DFT results

We ran ωB97X-D3(BJ) on gaseous MoCl3(OMe) (name: trichloro(methoxo)molybdenum) and found that its zero-point vibrational energy (ZPVE) is 1.248 eV.
We ran HISS on Hf on In's site with added H near the interface of amorphous HfO2 on amorphous In3GaZn2O8 (3.1 Å into the amorphous In3GaZn2O8 from interface 1) (remark: one site in one model; not checked against measurements) and found that its detachment energy of hydrogen as a free atom when the Fermi level lies at the valence band edge of amorphous In3GaZn2O8 is 5.34 eV, its binding energy with respect to atomic H (positive = exothermic binding) at EF = EV + Eg/2 of amorphous In3GaZn2O8 is 3.75 eV and its binding energy Eb referenced to an isolated H atom, positive for a bound state, for the Fermi level at the conduction band minimum of amorphous In3GaZn2O8 is 2.15 eV.
When the reaction Ti(C6H6)2(g) + Si2Cl6(g) + 3 H2(g) → TiSi2(s) + 2 C6H6(g) + 6 HCl(g) is calculated with ωB97M(2) with measured sublimation enthalpies and rev-vdW-DF2's formation energy of the solid (remark: the same calculation in ωB97M-V missed its lab check), the ΔH(298 K) of reaction is 2.48 eV.
We ran PBE0-D3(BJ)//ωB97X-D3(BJ) on the vapor-phase conversion of Ni(PF3)3 into NiH(NH2)(PF3)3 via NH3 oxidative addition (remark: the same calculation in ωB97M-V missed its lab check on transition metals' reaction enthalpies; a species has a lower, rearranged form; a species is a high-lying triplet, not what would really form) and found that its ΔH_rxn at 298 K is 176.1 kJ/mol.
When the reaction HfCp(NMe2)3 → C11H22HfN3* + H* (by C-H scission; HfCp(NMe2)3 = (cyclopentadienyl)tris(dimethylamido)hafnium) at a full inhibitor layer of methanethiol (bound by MeSH → CH3S* + ½ H2; 6.1 per nm²), less one molecule per cell, on clean (111) facet of Cu (at a gas pressure of 10 Pa, in a 1.48 nm² simulation cell) is calculated with transition-state theory on r2SCAN+rVV10 (remark: not checked against measurements; a product has no bond to the surface, and might desorb; an unconfirmed saddle; the inhibitors move aside, over an unknown barrier; with estimated vibrations), the common logarithm of the rate coefficient for the reverse process (per second) at 250 °C is 12.0.
When the dissociative (e,2e) reaction of gas-phase ZrF2Cl leading to neutral ZrFCl and the F⁺ ion is calculated with CCSD(T)//ωB97X-D3(BJ) (remark: not checked against measurements), the thermochemical threshold Eth(0 K) is 24.28 eV.
We ran ωB97M-V//ωB97X-D3(BJ) on the gas-phase dissociative ionization e⁻ + Bi(NMe2)2 → Bi(NMe2) + NMe2⁺ + 2 e⁻ (remark: not checked against measurements; a ground state's spin is unsure; the ion is taken intact, though it has a lower isomer) and found that its thermochemical threshold Eth(0 K) is 10.26 eV.
When a Zn atom (bonded to 4 O; 3.77 Å from the defect) at interstitial H (charge -1; as a hydroxyl; nearest metals Zn at 2.3 Å, In at 2.5 Å, In at 2.6 Å, In at 3.0 Å and Ga at 3.5 Å) in InGaZnO4 (amorphous, low density, 5.53 g/cm³) is calculated with LAK on r2SCAN geometries (remark: such values missed their lab check; a learned potential made the glass; metals trap two of the electrons, and in HSE06 such forms are almost never as stable as charge +1; includes a lasting rearrangement of the glass), the ⁶⁷Zn quadrupole coupling constant (C_Q) is 42.9 MHz.
When diamond (100) surface, initially bare with (2×1) symmetric dimers, with 19.8 × 10¹⁴ F atoms/cm² adsorbed (A = 1.01 nm² per surface cell) is calculated with HSE06//r2SCAN+rVV10 (remark: a rebuilt layer, which a real surface needn't reach; r2SCAN+rVV10 missed its lab check on level shifts; r2SCAN+rVV10's magnetism here may be an artefact; this coverage is unstable against its neighbours, or a lower structure was missed), the highest occupied state of the slab relative to the vacuum level is -8.32 eV and the lowest empty electronic level of the slab, measured from vacuum is -5.00 eV.
When the gas-phase dissociative ionization e⁻ + AsCl2(SH) → AsCl(SH) + Cl⁺ + 2 e⁻ is calculated with r2SCAN-D4//ωB97X-D3(BJ) (remark: not checked against measurements), the thermochemical threshold Eth(0 K) is 16.17 eV.
When the attack of aqueous HF, accompanied by HCl, that breaks the Si–Si bond of the Si cluster model Si(SiH3)(OH)2-SiH3 (associative route in 1 M pre-associated etchant with 3 extra explicit solvent waters) is calculated with ωB97M-V/SMD//B3LYP-D4 (remark: this method missed its lab check), the contribution of the gas-phase electronic energy to Δ‡G at T = 25 °C is 61.0 kJ/mol, the implicit solvation term in ΔG‡ (25 °C) is -49.4 kJ/mol, the zero-point energy contribution to the Gibbs free energy of activation at 25 °C is 17.2 kJ/mol, the thermal enthalpy component of the free energy barrier at 25 °C is -1.8 kJ/mol and the -TΔS term in the Gibbs free energy barrier at 25 °C is 57.7 kJ/mol.
We ran ωB97X-D3(BJ) on gaseous GeFCl3 (name: trichlorofluorogermane) and found that its zero-point vibrational energy (ZPVE) is 0.188 eV, its lowest harmonic wavenumber ν̃_min is 136 1/cm and its highest harmonic frequency is 748 1/cm.
We ran optB88-vdW//r2SCAN+rVV10 on the reaction Mo(CO)6 → MoC6O6* (in which the surface's Si-N bond parts) on amorphous Si3N4 bearing 4.3 fluorine atoms and 4.3 NH groups per square nanometer (slab cell with a surface area of 1.16 nm²) (remark: not checked against measurements; its edge-sharing tetrahedra may be unusually reactive; one patch of a glass that a learned potential made; the slab has a lower form) and found that its final-state energy with products adsorbed, relative to reactants at infinite separation is -0.46 eV.
When the gas-phase dissociative ionization e⁻ + TaClBr → TaCl + Br⁺ + 2 e⁻ is calculated with ωB97M-V//ωB97X-D3(BJ) (remark: not checked against measurements; includes a large, rough spin-orbit shift; a ground state's spin is unsure), the thermochemical threshold Eth(0 K) is 15.87 eV.
We ran r2SCAN ΔSCF on r2SCAN+rVV10 geometries on a C atom (in C4H12N, which has no bond to the surface; bonded to 3 H and C) of reacted BuNH2 (turned into C4H12N (with H from the slab, with no bond to the surface)) on O-terminated TiN(111) (1 ML of O on the sites of the next N layer, with H on one third of the O atoms) (at a coverage of 1.08/nm²) (remark: not checked against measurements; an idealized termination; other products may be lower) and found that its initial-state part of the C 1s shift (relative to C bonded to 3 H and C in gaseous BuNH2, after adding the adsorbate-free surface's work function) is 0.73 eV.
When a Si atom (bonded to 3 Cl and Si; one of 2 alike) of intact adsorbed Si2Cl6 on clean α-Al2O3(0001) surface (at a coverage of 0.73/nm²) is calculated with r2SCAN+rVV10 (remark: at best metastable, as a reacted form is lower), the Si-Cl bond length (min) is 2.01 Å, the Si-Cl bond length (max) is 2.07 Å, the Si–Si bond length is 2.37 Å and the Δz above the uppermost heavy atom of the adsorbate-free surface is 3.6 Å.
We ran r2SCAN ΔSCF on an O atom (neighbours In at 2.11 Å (which has 5 O), In at 2.12 Å (6 O), In at 2.21 Å (5 O), In at 2.32 Å (6 O)) in amorphous multicomponent oxide with In, Ga and Zn cations in a mole ratio of 2:1:1 (defect-free quenched configuration #4) (remark: not checked against measurements; a learned potential made the glass) and found that its core-electron binding energy shift ΔCEBE of O 1s from the O mean in the defect-free film is 0.11 eV.
When Ta at the coincidence interface of Mo(001) with TiN(001) (one solute atom per 0.79 nm², matched at 8:9 surface cells, rotated by 45°, TiN strained by -0.7% and -0.7%) is calculated with r2SCAN (remark: this method missed its lab check; an idealized interface, with no sites tried inside the TiN), the Δ(2γ_int) per solute atom in the Rice-Wang model, solute on the TiN fracture surface (negative = embrittling) is 5.10 eV and the solute-induced change in the work of separation per unit area, with the solute left on the TiN fracture surface is 1.03 J/m².
We ran LDA on antipolar orthorhombic (Pbca) HfO2 with Ba on 6.25% of the cation sites and compensating vacancies on 3.12% of the O sites (stress-free, one quasi-random Hf30Ba2O62 cell) (remark: not checked against measurements) and found that its ΔE relative to the polar Pca2_1 phase is -25.4 meV per formula unit.
When an isolated neutral Sr–Ta atom pair (lowest electronic state found, head-on collision, vs. center-of-mass energy) is calculated with scalar-relativistic LDA (remark: not checked against measurements; lacks spin-orbit coupling, which matters here), the turning-point distance for a collision energy of 1 eV is 2.060 Å, the turning-point distance for a collision energy of 3 eV is 1.914 Å, the turning-point distance for a collision energy of 10 eV is 1.693 Å, the turning-point distance for a collision energy of 30 eV is 1.458 Å and the turning-point distance for a collision energy of 100 eV is 1.179 Å.
We ran r2SCAN+rVV10//rev-vdW-DF2 on the elementary step Co(CH2CHCH)* → Co* + CH2CHCH* on the Al/Co-terminated CoAl(110) slab (remark: this method puts whole depositions too far uphill; the energy of spin polarization is rev-vdW-DF2's; the program warned about an electronic state; the slab's lower magnetic state isn't used) and found that its reaction energy at infinite separation of the adsorbed species is -0.05 eV.
When anatase TiO2 ((100) film at -2% biaxial strain, space group Imma, the ideal anatase cell's axes, single domain at 0 K and fixed strain) is calculated with LDA (remark: the same calculation in r2SCAN+rVV10 missed its lab check), the isotropic average of the static dielectric tensor is 45.3, the through-thickness static relative permittivity is 72.1, the a-axis static dielectric constant is 72.1, the b-axis static dielectric constant is 39.2 and the static permittivity εc is 24.6.
We ran r2SCAN on an O vacancy with added 2 H near the interface of amorphous Al2O3 on amorphous InGaZn4O7 (6.4 Å into the amorphous InGaZn4O7 from interface 1) (remark: one site in one model; one charge is only metastable; the glass itself may hold the carrier; the passivant doesn't stay bonded at the defect; includes a wider rearrangement of the stack; the same calculation in HSE06 missed its lab check) and found that its thermodynamic charge-state transition energy (+4/+3) measured from the valence band top of amorphous InGaZn4O7 is 1.74 eV.
We ran LAK on r2SCAN geometries on an H atom (of a hydroxyl; nearest O at 0.978 and 2.04 Å; its O has In at 2.17 Å (which has 5 O), In at 2.32 Å (6 O), In at 2.37 Å (6 O)) at interstitial H (charge -1; as a hydroxyl; nearest metals In at 2.6 Å, In at 2.7 Å, In at 2.8 Å, In at 2.9 Å and In at 3.1 Å) in non-crystalline In-Ga oxide of metal composition In:Ga = 3:1 (remark: such values missed their lab check, which had only other elements; a learned potential made the glass; it may ionize in a larger cell; metals trap two of the electrons, and in HSE06 such forms are almost never as stable as charge +1) and found that its ²H QCC (C_Q) is 0.261 MHz and its electric-field-gradient (EFG) asymmetry η is 0.06.
When a surface O atom (bonded to Si, and to Hf of the adsorbate; 0.3 Å below the adsorbate-free surface's top heavy atom) beside the adsorbed product of the step O-Hf(NEtMe)3* + tBuOH → O-Hf(NEtMe)2(OtBu)* + HNEtMe (earlier: Hf(NEtMe)4 binds at O-H and loses NEtMe as HNEtMe) on OH-terminated α-cristobalite SiO2(101) bearing 4.9 single Si–OH groups per square nanometer (at a coverage of 0.61/nm²) is calculated with PBEsol ΔSCF on r2SCAN+rVV10 geometries (remark: its lab check passed, but had no case like this; the product may have lower forms), the BE(O 1s) relative to E_vac of the surface prior to adsorption (single-line experimental calibration) is 536.40 eV and the XPS chemical shift of O 1s from the substrate component is -1.54 eV.
When an O atom (bonded to 1 Ga and 3 Zn; to 1 In, 1 Ga and 2 Zn without the defect; 3.63 Å from the defect) at interstitial H (charge -1; as H on metal; nearest metals In at 1.8 Å, In at 2.5 Å, In at 2.9 Å, In at 3.2 Å and Zn at 3.3 Å) in amorphous multicomponent oxide with In, Ga and Zn cations in a mole ratio of 2:1:3 is calculated with LAK on r2SCAN geometries (remark: such values missed their lab check; a learned potential made the glass; usually not the lowest form at this charge; the sign means little, as η is near 1), the C_Q (e²qQ/h) of ¹⁷O is -1.71 MHz.
We ran r2SCAN + T-matrix and Boltzmann transport on F in an interstitial position in zinc-blende SiC (1×10²⁰ cm⁻³ of defects in the +1 charge state, neglecting phonon-carrier scattering) (remark: this method missed its lab check on dopants that give free carriers; the defect's scattering is probably a little low; may not be converged in the phonon mesh; rough, as an atom is too loosely held to be harmonic) and found that its κph at 300 K for a 20 nm phonon-boundary scattering length is 33.0 W m⁻¹ K⁻¹, its κph at 300 K for a 100 nm phonon-boundary scattering length is 81.2 W m⁻¹ K⁻¹ and its κph at 300 K for a 1000 nm phonon-boundary scattering length is 156 W m⁻¹ K⁻¹.
When a polar o-phase (Pca21) HfO2 (111) film with 5 layers of metal ions and vacuum on both sides (polar c axis, coverage of 1 H2O per 45 Å² on each face) is calculated with one-shot HSE06 on r2SCAN+rVV10 orbitals and geometries (remark: not checked against measurements; sensitive to the arrangement of H; the k-mesh can miss a band edge), the bulk-referenced electron affinity (positive polarization face) is 0.82 eV and the bulk-referenced electron affinity (negative polarization face) is 2.87 eV.
We ran LAK on r2SCAN geometries on an O atom (neighbours Ga at 1.80 Å (which has 4 O), Ga at 1.87 Å (3 O), Ga at 2.23 Å (5 O); 2.91 Å from the defect) at an O vacancy (charge +1; the missing O was bonded to 3 Ga; nearest metals Ga at 1.9 Å, Ga at 2.2 Å, Ga at 2.3 Å, Ga at 3.3 Å and Ga at 3.4 Å) in non-crystalline Ga2O3 (remark: not checked against measurements; a learned potential made the glass; this form is never the stable one in HSE06) and found that its isotropic component of the ¹⁷O hyperfine tensor is -54.4 MHz, its principal ¹⁷O hyperfine coupling constant of smallest magnitude is -37.3 MHz, its intermediate-magnitude principal value of the ¹⁷O hyperfine tensor is -37.5 MHz and its largest-magnitude principal component of the oxygen-17 hyperfine interaction is -88.5 MHz.
We ran r2SCAN+rVV10 on SF6 adsorbed on bare Si(100), with buckled dimers (p(2×2)) (coverage 0.85 per nm², intact) (remark: at best metastable, as a reacted form is lower in r2SCAN+rVV10) and found that its shortest nonbonded F···Si distance between adsorbate F and surface Si is 3.21 Å and its largest-magnitude change in S-F bond length on adsorption (signed) is 0.007 Å.
We ran optB88-vdW//r2SCAN+rVV10 on the reaction [C4H10O3P]H* + MoCl5 → [C4H10O3P]MoCl4* + HCl at a full inhibitor layer of butylphosphonic acid (bound by BuPO3H2 → PC4H10O3* + ½ H2; 5.4 per nm²) on clean (110) facet of W (slab cell with a surface area of 1.48 nm²) (remark: not checked against measurements; from a constrained structure, not a true saddle) and found that its transition-state energy relative to the separated reactants is 0.75 eV.
When t-phase HfO2 (space group P42/nmc) with 6.25 cation% Al and 6.25 cation% Ta (film constrained in plane to the (001) net of the polar phase, biaxially strained by -2%, own lowest-energy orientation, alloy modeled by one Hf28Al2Ta2O64 SQS) is calculated with LDA (remark: not checked against measurements; the tetragonal cell is distorted, and is tetragonal only on average), the one third of the trace of the optical dielectric tensor is 5.09.